Simulation summary

When Sr6ZrO8 in Fm-3m (at 4 GPa) is calculated with LDA, the calculated smallest direct gap is 3.767 eV.
We ran GW (G0W0 from r²SCAN) on rhombohedral Al3GaBAs5 in R3m and found that its calculated smallest direct gap is 1.102 eV.
We ran GW (G0W0 from HSE06) on cubic Li2BeSi (lithium beryllium silicide) in F-43m and found that its calculated smallest direct gap is 1.581 eV.
When LaAlSeS in Pm (+1.6% biaxial strain in the (001) plane, other dimensions held) is calculated with r2SCAN, the calculated smallest direct gap is 1.201 eV.
When GaAl2BN4 in I-4 is calculated with DD-RSH-CAM, the calculated smallest direct gap is 5.002 eV.
When triclinic Se5S3 in P1 (under 2 GPa) is calculated with M05-2X, the calculated smallest direct gap is 4.933 eV.
When rhombohedral LaCoH6 (lanthanum cobalt hydride) in R-3m (biaxial ε∥ = -1%, (0001) plane) is calculated with PBE0, the calculated smallest direct gap is 4.136 eV.
When monoclinic ordered AlSi0.25Ge0.75P in Cm (+2% biaxial strain parallel to (001), zero out-of-plane strain) is calculated with HSE06, the calculated smallest direct gap is 1.221 eV.